Within PBEsol on rescaled r2SCAN geometries, a free-standing wire, 0.92 nm across and running along [001], of orthorhombic HfSi2 in Cmcm (longitudinal transport at 300 K, one 15-atom Hf5Si10 unit per period) (remark: not checked against measurements; partly reconstructed from the ideal cut) is found to have a Sharvin conductance of 2.42 G₀, a ballistic conductance per unit cross-sectional area of 0.284 ×10¹⁵ S/m², a (G_bal/A)/(G_bal/A)_bulk of 0.674, a σ/σ_bulk (same constant τ) of 0.215 and a ratio of majority-spin to total ballistic conductance of 51 %.